{"formula": "TaP", "sg": "I41md", "case": "free-standing 0.6 nm diameter [100] nanowire, 6 atoms per repeat, as Ta3P3", "xc": "r²SCAN", "remark": "not checked against measurements", "energy per atom relative to the bulk crystal at 0 K [eV/atom]": 1.236, "energy relative to bulk, normalised to the nominal surface area (T = 0 K) [J/m^2]": 1.89}
{"formula": "cobalt (Co)", "sg": "P63/mmc", "case": "free-standing 1.05 nm diameter [0001] nanowire, 33 atoms in one repeat length", "xc": "r²SCAN on rescaled PBEsol geometries", "remark": "not checked against measurements", "energy per atom relative to the bulk crystal at 0 K [eV/atom]": 0.651, "energy relative to bulk, normalised to the nominal surface area (T = 0 K) [J/m^2]": 2.59}
{"formula": "Ag", "sg": "Fm-3m", "case": "free-standing 1.31 nm diameter [111] nanowire, 55 atoms per repeat", "xc": "PBEsol on rescaled r²SCAN geometries", "remark": "not checked against measurements", "energy per atom relative to the bulk crystal at 0 K [eV/atom]": 0.396, "energy relative to bulk, normalised to the nominal surface area (T = 0 K) [J/m^2]": 1.23}
{"formula": "copper (Cu)", "sg": "Fm-3m", "case": "free-standing 5.01 nm thick (100) film, number of atomic layers N = 28", "xc": "r²SCAN", "remark": "not checked against measurements", "energy per atom relative to the bulk crystal at 0 K [eV/atom]": 0.049, "energy relative to bulk, normalised to the nominal surface area (T = 0 K) [J/m^2]": 1.70}
{"formula": "Nb", "sg": "Im-3m", "case": "free-standing 0.5 nm thick (100) film, 3 atomic layers", "xc": "RPBE on rescaled r²SCAN geometries", "remark": "not checked against measurements", "energy per atom relative to the bulk crystal at 0 K [eV/atom]": 0.950, "energy relative to bulk, normalised to the nominal surface area (T = 0 K) [J/m^2]": 2.05}
{"formula": "titanium disilicide (TiSi2)", "sg": "Fddd", "case": "free-standing 0.79 nm diameter [001] nanowire, a < b < c setting, 30 atoms per wire unit cell, composition Ti10Si20", "xc": "r²SCAN", "remark": "not checked against measurements; partly reconstructed from the ideal cut", "energy per atom relative to the bulk crystal at 0 K [eV/atom]": 0.859, "energy relative to bulk, normalised to the nominal surface area (T = 0 K) [J/m^2]": 1.95}
{"formula": "nickel monoaluminide (NiAl)", "sg": "Pm-3m", "case": "free-standing 0.46 nm diameter [100] nanowire, 4 atoms per unit cell, composition Al2Ni2", "xc": "RPBE on rescaled r²SCAN geometries", "remark": "not checked against measurements; the relaxation wasn't fully converged", "energy per atom relative to the bulk crystal at 0 K [eV/atom]": 1.315, "energy relative to bulk, normalised to the nominal surface area (T = 0 K) [J/m^2]": 1.98}
{"formula": "nickel disilicide (NiSi2)", "sg": "Fm-3m", "case": "free-standing 0.61 nm diameter [100] nanowire, 12 atoms per unit cell, composition Ni4Si8", "xc": "RPBE on rescaled r²SCAN geometries", "remark": "not checked against measurements; partly reconstructed from the ideal cut; run without spin, though it may be magnetic", "energy per atom relative to the bulk crystal at 0 K [eV/atom]": 0.687, "energy relative to bulk, normalised to the nominal surface area (T = 0 K) [J/m^2]": 1.24}
{"formula": "platinum (Pt)", "sg": "Fm-3m", "case": "free-standing 0.44 nm diameter [111] nanowire, 7 atoms in one repeat length", "xc": "PBEsol", "remark": "not checked against measurements", "energy per atom relative to the bulk crystal at 0 K [eV/atom]": 2.239, "energy relative to bulk, normalised to the nominal surface area (T = 0 K) [J/m^2]": 2.65}
{"formula": "tantalum (Ta)", "sg": "Im-3m", "case": "free-standing 3.98 nm thick (110) film, number of atomic layers N = 17", "xc": "PBEsol on rescaled r²SCAN geometries", "remark": "not checked against measurements", "energy per atom relative to the bulk crystal at 0 K [eV/atom]": 0.145, "energy relative to bulk, normalised to the nominal surface area (T = 0 K) [J/m^2]": 2.59}
{"formula": "cobalt aluminide (CoAl)", "sg": "Pm-3m", "case": "free-standing 0.71 nm thick (100) film, 5 atomic planes thick, aluminum outermost on each side", "xc": "RPBE on rescaled PBEsol geometries", "remark": "not checked against measurements", "energy per atom relative to the bulk crystal at 0 K (excess atoms referenced to Al metal) [eV/atom]": 0.249, "surface energy per nominal area at 0 K (excess atoms referenced to Al metal) [J/m^2]": 1.21}
{"formula": "copper dialuminide (CuAl2)", "sg": "I4/mcm", "case": "free-standing 0.57 nm thick (110) film, atomic layers: 5, termination: Al on both faces, as-cut spacing to next Al layer: 1.35 Å", "xc": "RPBE on rescaled r²SCAN geometries", "remark": "not checked against measurements", "energy per atom relative to the bulk crystal at 0 K (excess atoms referenced to Al metal) [eV/atom]": 0.310, "surface energy per nominal area at 0 K (excess atoms referenced to Al metal) [J/m^2]": 0.94}